r²SCAN+rVV10 gives a free-standing (101) film of 7 cation layers cut from polar orthorhombic (Pca21) HfO2 (polar axis c, bare) (remark: not checked against measurements; it may have no barrier to the lower form; only metastable; the k-mesh can miss a band edge) an electron affinity χ of the positively poled surface, referenced to the bulk conduction band minimum of 0.71 eV and an electron affinity from the bulk CBM at the negative polar surface of 3.01 eV. HSE06 on r²SCAN+rVV10 geometries predicts that a freestanding (011)-oriented monoclinic ZrO$_2$ (P21/c) thin film with a thickness of 8 cation layers (-1.5% in-plane biaxial strain, unpassivated) (remark: not checked against measurements; the k-mesh can miss a band edge) has an electron affinity from the bulk CBM, averaged over both surfaces of 2.61 eV. one-shot HSE06 on r²SCAN+rVV10 orbitals and geometries predicts that a free-standing (110) film of 4 cation layers cut from polar orthorhombic (Pca21) Hf0.5Zr0.5O2 (polar axis c, Hf and Zr in alternate planes, bare) (remark: not checked against measurements; the k-mesh can miss a band edge) has an electron affinity from the bulk CBM, averaged over both surfaces of 1.10 eV.